Computed values

According to PBEsol, the (001) facet of RuSi (space group Pnma) has a surface energy of 2.37 J/m².

At the r²SCAN level, the (110) facet of Mn2FeN3 (space group I4/mmm) shows a surface energy of 0.84 J/m².